1. the gas-phase abstraction Rh(EtCp)(chd) + CH3 → Rh(cyclo[CH2CHCHCHCHCH])(EtCp) + CH4, chd: 1,3-cyclohexadiene: PBE0-D3(BJ)//ωB97X-D3(BJ) (remark: the same calculation in ωB97M-V missed its lab check on transition metals' reaction enthalpies) ΔHr(T = 298 K) -92.1 kJ/mol
2. gas-phase proton-transfer reaction WBr5 + HCl → WBr4Cl + HBr: ωB97M-V//ωB97X-D3(BJ) (remark: this method missed its lab check on transition metals' reaction enthalpies; strong spin-orbit coupling is left out) ΔHr(T = 298 K) -1.4 kJ/mol, free enthalpy of reaction ΔrG at 100 °C and 1 bar -2.5 kJ/mol, free enthalpy of reaction ΔrG at 200 °C and 1 bar -3.0 kJ/mol, free enthalpy of reaction ΔrG at 300 °C and 1 bar -3.5 kJ/mol, free enthalpy of reaction ΔrG at 400 °C and 1 bar -4.0 kJ/mol
3. gas-phase proton-transfer reaction GeH(NH2)3 + NH3 → Ge(NH2)4 + H2: r²SCAN-D4//ωB97X-D3(BJ) ΔHr(T = 298 K) -21.3 kJ/mol
4. gas-phase addition of SiH4 to Mo((CH3)3CN)2(N(CH3)2)2 giving Mo((CH3)3CNH)((CH3)3CN)(N(CH3)2)2(SiH3): PBE0-D3(BJ)//ωB97X-D3(BJ) (remark: not checked against measurements) ΔHr(T = 298 K) 20.1 kJ/mol